Calculated properties

1. monoclinic TiSi₂O₆ (space group C2), fluorine at the oxygen position (site 3 of 3), 1 in 24: DFT-LDA (remark: doubtful: it includes the strain energy of another functional's geometry) substitutional energy 1.93 eV
2. rhombohedral BiSb₃SeTe₅ (space group R3m), nitrogen at the selenium position, 1 in 4: PET-OMat-S+D3(BJ) (machine-learned potential) substitutional energy 2.27 eV